r2SCAN+rVV10 predicts that a single zinc adatom at the B-type step edge, with its triangular microfacet, on copper (111) (remark: this method missed its lab check on metal adatoms) has an adsorption energy of the adatom attached to the step from the lower terrace, free-atom reference (negative = bound) of -2.156 eV.

r2SCAN+rVV10 predicts that an unsupported 6-cation-layer slab model of the rutile (P42/mnm) GeO₂ (100) surface (2 by 2 cell, each surface having taken up 3 H₂O for every 51 Å²) (remark: not checked against measurements) has a mean bond distance from surface O to its 2 nearest-neighbor cations of 1.85 Å, an average Bader charge of surface O_2c of -1.26 e, a mean bond distance from surface O to its 3 nearest-neighbor cations of 1.91 Å, an average Bader charge of surface O_3c of -1.29 e, an average M–H₂O bond length for surface H₂O coordinated to 1 cation of 2.06 Å and an avg. H₂O Bader charge (at the surface, bound to 1 cation) of 0.06 e.

rev-vdW-DF2 predicts that the band of the skeletal bend at C bonded to three C and Ru (the 3rd highest in wavenumber of 3 such; 2 modes per cell) at the reacting site after the step Ru(dmbd)(CO)3 → Ru(dmbd)(CO)2* + CO* (dmbd = 2,3-dimethylbutadiene) on clean W(110) (1.1 nm² surface cell) (remark: such values missed their lab check in r2SCAN+rVV10; the product may have lower forms) has an ω_harm (intensity-weighted mean) of 430 cm^-1.

optB88-vdW//rev-vdW-DF2 gives AlCpCl2 adsorbed on Al-terminated NiAl(100) (remark: the same calculation in rev-vdW-DF2 missed its lab check; an adsorbate's ring lies on the surface, and has nearly left its metal; some starts fell apart, so it may be short-lived) a binding energy to the surface (negative if bound) of -3.38 eV and a formation energy taking Al(s), CH₄(g), HCl(g) and H₂(g) as the reference states of 0.04 eV.

DD-PBE0 on HSE06 geometries predicts that the fluorine–fluorine complex (F(O)–F(O)) in monoclinic zirconium dioxide (P2₁/c, #14) (charge +1, spin 1/2, on the O site with 3 Zr at a mean 2.09 Å and the O site with 3 Zr at a mean 2.09 Å, about C1 symmetry, nucleus: Zr with 7 O at 2.07 to 2.27 Å, 3.28 Å from the atom with the most spin) (remark: hardly checked against measurements for such a metal; much of the isotropic part may be the PAW potential's error; the isotropic part is numerically unsure by about 3 MHz; the orbital term is left out, and may be large; the isotropic part lacks core polarization) has an a_iso(⁹¹Zr) of 22.8 MHz.

PBEsol predicts that the band of the Si-C stretch of CH2 bonded to C and Si (one mode per cell) at the reacting site after the step Si-H* + Si(nPr)Cl3 → Si-Si(nPr)Cl2* + HCl on (2×1)-reconstructed Si(100) surface with each dimer atom capped by a single H (1.2 nm² surface cell) (remark: the product may have lower forms) has a wave number (harmonic) of 718 cm^-1.

PBE0-D3(BJ) on r2SCAN+rVV10 geometries predicts that the reaction Si-O + H2S → Si-SH + H-O of one molecule with one Si-O bond in amorphous Si2N2O (at one 1.64 Å bond picked as typical, with the attacked Si bonded to 1 O and 3 N, and the leaving O to 2 Si at an angle of 133° to the bond) (remark: barely checked against measurements; a learned potential made the glass; other bonds change too; probably about 0.2 eV too low, to judge by coupled cluster on molecules; includes the molecule's move from another atom, where it may react more easily; the attacked bond doesn't fully break) has an activation energy relative to the molecule's lowest-energy state next to the bond of 2.14 eV.

r2SCAN+rVV10 gives one HF molecule in CH₂-bridged OSG (SiCOH) with CH₂ at 25% of the bridging sites (modeled as Si₃₂C₁₆O₄₈H₃₂) (at one cell's bottleneck, in a ring of 11 Si, 5 C and 6 O atoms, centred 1.52 Å from the nearest atom of the undisturbed glass, closest contact F to H 2.17 Å) (remark: the glass is a bond-switching model) a jump length across the barrier of 1.5 Å, a largest net atomic displacement in the glass network on barrier crossing of 0.8 Å, a single-jump Ea from the less stable side (coarser settings) of 0.16 eV and a single-hop migration barrier from the deeper site (coarser settings) of 0.29 eV.

ωB97M-V/SMD//B3LYP-D4 gives the first intermediate (IM1) in the aqueous reaction of the H₂PO₄⁻ ion with Si(NHSiH₃)(NH₂)₂-NHSiH₃ (silicon nitride cluster model, Si-N cleavage) (3 further explicit waters, etchant at 1 mol/L, associative path; at this point: adduct) a bond order (Wiberg) of the Si–N linkage to the departing fragment of 0.72, a partial charge on the central Si from IAO population analysis of 1.71 e, an IAO charge q(N) of the leaving atom of -1.16 e and a Si-O Wiberg bond order (new bond) of 0.51.

r2SCAN ΔSCF on r2SCAN+rVV10 geometries predicts that a surface Si atom (bonded to H, Si and 2 Ge; 1.6 Å below the adsorbate-free surface's top heavy atom) beside reacted SiHCl3 (split into Cl3HOSi (with OH from the slab, with no bond to the surface) and H (on Si)) on Si0.5Ge0.5(100), with OH on each dimer's Si and H on its Ge, on alternate sides of the row (coverage 0.82 per nm²) (remark: its lab check passed, but had no case like this; one random arrangement of the alloy; other products may be lower) has a Si 2p3/2 core-level binding energy (CLBE, from the surface's pre-adsorption vacuum level, aligned to one measured peak) of 103.78 eV, a binding energy offset of the silicon 2p3/2 photoemission peak from the substrate's own peak of 0.15 eV, a Si 2p3/2 initial-state shift vs. the substrate line of -0.09 eV and a final-state contribution to the Si 2p3/2 core-level shift relative to the substrate peak of 0.24 eV.

LDA predicts that orthorhombic antipolar HfO₂ (space group No. 61, Pbca) containing gallium on 9.38% and vanadium on 9.38% of its cation sites (zero stress, one Hf₂₆Ga₃V₃O₆₄ special quasirandom structure (SQS)) (remark: not checked against measurements) has a min(apc, bpc, cpc) of 4.900 Å, an intermediate axis length of the pseudocubic unit cell of 4.961 Å and a longest pseudocubic lattice parameter of 5.127 Å.

r2SCAN predicts that an O atom (neighbours Ga at 1.82 Å (which has 4 O), Ga at 1.84 Å (4 O), Zn at 2.01 Å (4 O); 2.84 Å from the defect) at an O vacancy holding one H (charge +1; as H on metal; the missing O was bonded to 2 Ga and 1 Zn; nearest metals Ga at 1.8 Å, Zn at 2.0 Å, Ga at 2.8 Å, Ga at 3.5 Å and Ga at 3.6 Å) in amorphous Ga-Zn oxide (Ga:Zn = 1:1) (remark: such values missed their lab check; a learned potential made the glass; the sign means little, as η is near 1) has a C_Q (e²qQ/h) of ¹⁷O of -3.80 MHz and an electric-field-gradient (EFG) asymmetry η of 0.97.

r2SCAN+rVV10 gives an individual Bi atom on the (0001) surface of Os a shortest interatomic distance to Os at the top of the lowest hopping barrier of 2.70 Å, an elevation above the unadsorbed surface's outermost atom at the activated state of the easiest hop of 2.31 Å, a Bader charge at the saddle point of the lowest-barrier hop of 0.36 e and an absolute Hirshfeld spin moment of the adatom at the saddle point of the easiest hop of 0.00 μ_B.

r2SCAN+rVV10 predicts that polar orthorhombic (Pca21) Hf0.5Zr0.5O2 with Ce on 12.5% of the cation sites (clamped to the polar phase's (001) plane at +2% biaxial strain, in its own lowest orientation, one quasi-random Hf14Zr14Ce4O64 cell) has a cell volume divided by the number of cation sites of 35.26 Å3 and a mean biaxial stress (tension positive) of 5.8 GPa.

HSE06-D3(BJ)//r2SCAN+rVV10 gives the etch step (*O)SiF3 + *Si-F → *O-*Si + SiF4(g), where the two that stay were already bonded before the step (SiF4 leaving, with a neighbour's F; once the site has reacted with 1 HF) on amorphous SiO2 with 4.1 F per nm² (at the Si that starts bonded to F at 1.56, F at 1.57, F at 1.57 and O at 1.61 Å, whose 1.61 Å bond breaks, 1.45 nm² cell) (remark: r2SCAN+rVV10 missed its lab check on barriers; one patch of a glass that a learned potential made; one site of one small amorphous model; the products lie above the transition state; the saddle covers only part of the step; the saddle may be that of another motion; the surface is metastable, as it has a lower form) an energy barrier of 2.90 eV and an overall Ea (max. rise from any state to a later one, incl. desorption) of 3.32 eV.

one-shot HSE06 on r2SCAN+rVV10 orbitals and geometries gives an unsupported 8-cation-layer (110) slab cleaved from ferroelectric o-Hf₀.₅Zr₀.₅O₂ (Pca21) (polar c axis, alternating Hf and Zr planes, 1 O adsorbed as peroxide on each surface per 37 Å² cell) (remark: not checked against measurements; the k-mesh can miss a band edge) a VBM depth below the mean vacuum level of the two faces of 7.14 eV, an Eea averaged over the two sides of 2.63 eV and a calculated electronic band gap (counting any surface states) of 4.51 eV.

r2SCAN with a full core hole gives an O atom (of a hydroxyl; neighbours Zn at 2.00 Å (which has 4 O), In at 2.21 Å (5 O), In at 2.27 Å (6 O); H at 0.971 Å; 0.97 Å from the defect) at interstitial H (charge +1; as a hydroxyl; nearest metals Zn at 2.2 Å, Ga at 2.5 Å, In at 2.6 Å, In at 2.9 Å and In at 2.9 Å) in amorphous In-Ga-Zn oxide (In:Ga:Zn = 3:1:2) (1 eV broadening, energy scale calibrated to ZnO's measured peak) (remark: such values missed their lab check; a learned potential made the glass) an E_onset (O K-edge, σ = 0.25 Mb) of 533.65 eV, a centre of gravity of the oxygen K-edge X-ray absorption spectrum over 528–548 eV of 539.38 eV, an energy position of peak 1 of 3 in the O K-edge X-ray absorption near-edge structure of 536.2 eV, an O K-edge absorption peak energy (2nd of 3 peaks) of 537.7 eV and a photon energy at the 3rd of 3 O K-edge absorption maxima of 540.2 eV.

r2SCAN + a Boltzmann size-effect model predicts that WPt2 (Immm) ((011) top surface, current in that plane and perpendicular to [100], single crystal with fully diffuse surfaces) (remark: not checked against measurements; its bulk resistivity comes from a calculation that missed its lab check) has a film resistivity ρ at t = 5 nm, T = 295 K of 54.8 μΩ cm, a film resistivity ρ at t = 10 nm, T = 295 K of 44.5 μΩ cm and a film resistivity ρ at t = 20 nm, T = 295 K of 39.3 μΩ cm.

rev-vdW-DF2 on r2SCAN+rVV10 geometries gives one Ca atom on a free-standing graphene membrane with a F-terminated nanopore made by removing one six-membered ring, with 6 rim atoms bearing one F each (remark: not checked against measurements; a trap on the path costs more to leave; leaving the opening costs more) a barrier to cross the sheet from its landing position of 0.02 eV.

transition-state theory with Eckart tunneling on ωB97M-V//ωB97X-D3(BJ) predicts that the gas-phase reaction SiH₃N(CH₃)₂ + (CH₃)₂NNH₂ → SiH₃NHN(CH₃)₂ + HN(CH₃)₂ (remark: this method missed its lab check on rates) has a log10 of the reaction efficiency k/k_coll at 100 °C in the high-pressure limit of -19.4, a log10 of the reaction efficiency k/k_coll at 200 °C in the high-pressure limit of -16.9, a log10 of the reaction efficiency k/k_coll at 300 °C in the high-pressure limit of -15.1 and a log10 of the reaction efficiency k/k_coll at 400 °C in the high-pressure limit of -13.9.

transition-state theory on r2SCAN+rVV10 gives the reaction OH* + N2H4 → NHNH2* + H2O (surface group's replacement) on monoclinic HfO₂(1̄11) hydroxylated to 2.3 terminal OH/nm² and 2.3 bridging OH/nm² (cell area 1.31 nm²) (remark: not checked against measurements; the barrier may be largely the molecule's release from another site; the products lie above the transition state) a log10 of the first-order rate constant in s⁻¹ for barrier crossing from the adsorbed state at 100 °C of 1.9, a log10 of the first-order rate constant in s⁻¹ for barrier crossing from the adsorbed state at 200 °C of 4.1, a log10 of the first-order rate constant in s⁻¹ for barrier crossing from the adsorbed state at 300 °C of 5.6 and a log10 of the first-order rate constant in s⁻¹ for barrier crossing from the adsorbed state at 400 °C of 6.6.

PBEsol ΔSCF on r2SCAN+rVV10 geometries gives a Zr atom (bonded to 4 Cl, and to 2 F of the surface) of intact adsorbed ZrCl4 on F/AlN(0001) at θ = 0.75 F per surface Al (coverage = 1.00/nm2) (remark: its lab check passed, but had no case like this; the slab has an unscreened polarization field; the slab's own field lowers the top's lines by roughly 0.55 eV against the substrate's; its calibration, in a metal, may not carry over; a bond of the surface opens; less sure for a transition metal in a compound) a Zr 3d5/2 core-level binding energy (CLBE, from the surface's pre-adsorption vacuum level, aligned to one measured peak) of 188.75 eV.

DD-r2SCAN gives Ti on Al's site in zinc-blende AlAs (F-43m) (net spin 0 μB at charge +1 and 1 μB at charge 0) (remark: such barriers missed their lab check, and real ones can be far lower) a hole capture barrier Eb (classical, CCD, initial charge state q = 0) of 0.62 eV and a non-radiative hole-capture barrier by Marcus theory, starting from charge state 0 of 0.56 eV.

rev-vdW-DF2//r2SCAN+rVV10 predicts that the reaction Hf* + 4 F* + 4 C2H6(g) → Hf vacancy + Hf(C2H5)4(g) + 4 HF(g) at a top Hf atom (originally bonded to 6 F) on amorphous HfF4 (1.39 nm² cell) (remark: r2SCAN+rVV10 missed its lab check on which materials etch; one site of one small amorphous model) has an overall reaction energy per removed atom of 12.12 eV.